Calculated properties

Compound & Symmetry & Method & n(589 nm) at 15° from the a axis & Principal refractive index at 589 nm (axis inclined 32° to c) & Refractive index along the b axis at 589 nm \\
\hline
RbNaTlF3 & P21/m & r2SCAN shifted to the HSE06 gap & 1.64 & 1.65 & 1.82 \\